Crystal	Case	Method	Remark	Result
a-InGaZnO4 (cooling rate 270 K/ps)	O atom (bonded to 3 In and 1 Zn; 3.01 Å from the defect) at an O vacancy holding two H (charge +2; as one H on metal and a hydroxyl; the missing O was bonded to 2 In, 1 Ga and 1 Zn; nearest metals Ga at 1.7 Å, Zn at 2.2 Å, In at 2.3 Å, In at 2.3 Å and In at 3.7 Å)	HSE06 on r²SCAN geometries	such values missed their lab check; a learned potential made the glass	C_Q(¹⁷O) 3.85 MHz
Si0.5Ge0.5(100)-(2×1), with one Cl on each dimer atom	etch step (*Si)SiCl3 → *SiCl + SiCl2(g) (SiCl2 leaving; once the site has reacted with 2 HCl), 1.22 nm² cell	HSE06-D3(BJ)//r²SCAN+rVV10	r2SCAN+rVV10 missed its lab check on barriers; includes the strain of a crowded layer; one random arrangement of the alloy	activation energy barrier 1.63 eV; energy barrier of the back reaction from the adsorbed products 0.51 eV
the gas-phase dissociative ionization e⁻ + AuMe(PH3) → Au(PH3) + CH3⁺ + 2 e⁻	-	B2GP-PLYP-D3(BJ)//ωB97X-D3(BJ)	not checked against measurements	0 K thermochemical threshold energy 13.00 eV
H-terminated Si(111) with one H per top-layer Si atom	etch step (*Si)SiF3 → *SiF + SiF2(g) (SiF2 leaving), 1.15 nm² supercell	rev-vdW-DF2//r²SCAN+rVV10	not checked against measurements	ΔE_rxn before desorption of the products 1.75 eV